Simulation summary

* KV2Br6 in #162, without spin polarization: SOGGA density of states within about 0.4 eV of the Fermi level 1.287 states/eV per atom
* Cd3Hg5Se4Te4 in #160: Stillinger-Weber (force field) bulk modulus 47 GPa
* Nb5C4N in #166: SG4 volume 10.9 Å³ per atom
* Ta8In in #139: revTPSS density of states within about 0.2 eV of the Fermi level 1.029 states/eV per atom
* SbNS2Cl6 in #71: rev-vdW-DF2 calculated band gap 1.14 eV
* MgTaIr2 in #225: RPA@r2SCAN formation energy -0.55 eV per atom
* C4H6 in #12: LDA (remark: doubtful) hole mass (harmonic mean over directions) 1.101 m_e
* W2CrTe4Se2 in #156, ferromagnetic order: BEEF-vdW density of states within about 0.4 eV of the Fermi level 0.375 states/eV per atom, spin polarisation near the Fermi level 40.15 %, largest spin moment on one atom 2.484 μB
* ScBiO4 in #65, under 4 GPa pressure: DSH calculated band gap 3.00 eV
* CaCdPH in #186: PBEsol hole mass (harmonic mean over directions) 0.557 m_e
* Pd2CuGa in P4/mmm: HSE06 volume 13.9 Å³ per atom
* C18H4Br4N4S4 in #2, under 2 GPa pressure: r2SCAN+D3(BJ) (remark: doubtful: the cell isn't fully relaxed) hole mass (harmonic mean over directions) 1.014 m_e
* Fe2Te3 in R-3: BEEF-vdW magnetic moment 0.52 μB per atom
* Ba2AgTl4Al3 in #115: BEEF-vdW formation energy -0.11 eV per atom
* YCuTe2 in #12: r2SCAN bulk modulus 44 GPa
* TaPt6Sn in #123: HSE06 lowest optical phonon at the zone centre (negative if imaginary) 63.24 cm⁻¹
* Nb3Mo3GaGe in R3: PBEsol volume 15.7 Å³ per atom
* TiTa4Mo in #216: HSE06 (remark: without LO-TO splitting) highest zone-center phonon 284 cm⁻¹
* TaNiPt in #12: r2SCAN density of states within about 0.4 eV of the Fermi level 0.406 states/eV per atom
* barium metastannate in #148, under 20 GPa pressure: HSE06 calculated band gap 4.92 eV; vs lab value: BaSnO3 (perovskite, Pm-3m) at ambient pressure: band gap = 3.1 eV
* C10H12O8 in #2, under 1.5 GPa pressure: r2SCAN+D3(BJ) (remark: doubtful) electron effective mass 4.97 electron masses
* Ni3Zn2Sn in #164: PBEsol volume 12.7 Å³ per atom
* W3NbS2Se4Te2 in P3m1: rev-vdW-DF2 density of states within about 0.4 eV of the Fermi level 0.309 states/eV per atom
* molybdenum(IV) selenide in #11: LDA (remark: doubtful: it includes the strain energy of another functional's geometry) formation energy -0.59 eV per atom; vs lab value: MoSe2 (P63/mmc): formation enthalpy = -234.4 kJ/mol (298 K, fluorine combustion calorimetry)
* tellurium disulfide in #19: HSE06+D3(BJ) calculated smallest direct gap 1.599 eV
* zinc-blende SiGe: LDA (remark: doubtful: it includes the strain energy of another functional's geometry) energy relative to the P4322 order 3.412 meV/atom
* Fe3Pt2PdNi2 in Pmmm: r2SCAN-L density of states within about 0.2 eV of the Fermi level 0.598 states/eV per atom, spin polarisation near the Fermi level -50.00 %, largest spin moment on one atom 3.007 μB
* SnSeTe, sheet: rev-vdW-DF2 work function 5.59 eV
* NiPtSe2 in #58: vdW-DF2 (remark: doubtful: it includes the strain energy of another functional's geometry) formation energy 0.18 eV per atom
* La2ScSn2 in Immm: HSE06 bulk modulus 61 GPa
* TaZr2S2Se4 in #156: r2SCAN-L density of states within about 0.2 eV of the Fermi level 0.401 states/eV per atom
* Ru2MoAl7Co in #8: r2SCAN+rVV10 magnetic moment 0.16 μB per atom